formula; system; method; remark; result
SiO2(101) surface (α-cristobalite) bearing 4.9 OH/nm² as single silanols; "reaction O-HfCl3* + Me2NNH2 → O-HfCl2(NHNMe2)* + HCl (co-reactant's ligand exchange; following O-H* + HfCl4 → O-HfCl3* + HCl; the grafted Hf is bonded to one O and one OH of the surface), 1.63 nm² cell"; rev-vdW-DF2//r2SCAN+rVV10; not checked against measurements; "adsorption energy before reaction (negative if bound) -1.06 eV; energy of reaction between isolated reactants and isolated products 0.22 eV; reaction energy ΔE, separated reactants → adsorbed products (before desorption) -0.16 eV; desorption energy E_des (gaseous product) 0.38 eV"
4H-SiC(000-1) with single-bilayer steps and hydrogen passivation everywhere but the reaction site; "reaction Si2H6(g) → SiH3* + SiH3* (dissociative adsorption; SiH3 goes to the C atom and SiH3 to the Si atom) at an atom of a step's edge and a top atom bonded to it (bare Si and bare C), 2.62 nm² cell"; RPBE//r2SCAN+rVV10; not checked against measurements; "adsorption energy before reaction (negative if bound) 0.30 eV; energy of the product at the best site found, relative to the separated reactants -1.82 eV"
H-covered pseudomorphic Si0.5Ge0.5(001)-2×1 with the in-plane lattice of Si, film strain −2.0%; "reaction GeH4(g) + H* → GeH3* + H2(g) (exchange with a surface group; the molecule's Ge atom gives one of its own H atoms to the leaving group, and takes the surface's) at a surface Si atom, 2.36 nm² cell"; rev-vdW-DF2//r2SCAN+rVV10; "not checked against measurements; one random arrangement of the alloy"; "adsorption energy before reaction (negative if bound) -0.20 eV; energy of reaction between isolated reactants and isolated products -0.35 eV; reaction energy ΔE, separated reactants → adsorbed products (before desorption) -0.37 eV; desorption energy E_des (gaseous product) 0.03 eV"
Si(100)-(2×1), with one H on each dimer atom; etch step (*Si)2(*SiH)SiH + I(g) → (*Si)2(*SiH)Si• + HI(g) (I• taking H), 1.18 nm² cell; r2SCAN+rVV10; "not checked against measurements; without the halogen atom's spin-orbit coupling"; "reactant adsorption energy (negative if bound) -0.53 eV; E(separated products) − E(separated reactants) 0.08 eV"
(0001) surface of β-Si3N4 covered by 6.0 NH2 and 6.0 NH per nm²; "reaction N-MoCl4* + N2H4 → N-MoCl3(NHNH2)* + HCl (co-reactant's ligand exchange; following N-H* + MoCl5 → N-MoCl4* + HCl; the grafted Mo is bonded to one N of the surface; one surface proton has also moved), 1.50 nm² cell"; RPBE//r2SCAN+rVV10; not checked against measurements; "adsorption energy before reaction (negative if bound) -0.37 eV; energy of reaction between isolated reactants and isolated products 0.68 eV; E(separated products, best site found) − E(separated reactants) 0.51 eV; reaction energy ΔE, separated reactants → adsorbed products (before desorption) 0.62 eV; desorption energy E_des (gaseous product) 0.06 eV"